DFT results

formula  case  method  result
orthorhombic antipolar HfO2 (space group No. 61, Pbca) containing neodymium on 6.25% of its cation sites and charge-balancing oxygen vacancies on 1.56% of its O sites  clamped to the polar phase's (111) plane at +2% biaxial strain, in its own lowest orientation, one quasi-random Hf30Nd2O63 cell  r²SCAN+rVV10  V/N_cation 34.25 Å³; mean in-plane stress (tensile positive) 6.2 GPa
ZnO (wurtzite), In content 12.5% of cation sites, compensating cation vacancies 6.25% of cation sites  stress-free, one quasi-random Zn39In6O48 cell, lowest unconstrained path found for polarization reversal in 48 formula units  r²SCAN+rVV10  V‡ per cation site 23.75 Å³; axial ratio c/a at the transition state 1.458; calculated band gap Eg (at the transition state) 1.14 eV